InGaAs₂ (P3m1, No. 156) / DFT (PBEsol) / a-axis length: 4.142 Å / unit cell dimension c: 6.850 Å / volumetric mass density: 5.456 g/cm³ / average nearest-neighbor distance: 2.503 Å
GeSi₂O₆ (C222, No. 21), external pressure of 3 GPa / DFT (PBEsol) / a-axis length: 5.102 Å / cell length b: 8.920 Å / unit cell dimension c: 5.639 Å / volumetric mass density: 2.909 g/cm³ / average nearest-neighbor distance: 1.621 Å
Ga₆AlAs₇ (R3m, No. 160) / DFT (PBEsol) / a-axis length: 4.007 Å / unit cell dimension c: 68.64 Å / volumetric mass density: 5.063 g/cm³ / average nearest-neighbor distance: 2.452 Å / minimum first-shell distance around Al: 2.452 Å / maximum distance from Al to its first-shell neighbors: 2.460 Å
Ba₃WS₆ (Fm3̄m, No. 225), external pressure of 3 GPa / DFT (r2SCAN) / a-axis length: 10.34 Å / volumetric mass density: 4.741 g/cm³ / average nearest-neighbor distance: 2.655 Å / minimum first-shell distance around Ba: 2.826 Å / maximum distance from Ba to its first-shell neighbors: 3.662 Å / volumetric strain: -4.947 %